Computed values

| Formula | Space group | System | Method | Theoretical energy band gap [eV] |
|---|---|---|---|---|
| ZrNiCuAl | P-6m2 | (11-20) surface, 10.3 Å film | PBEsol | 0.0 |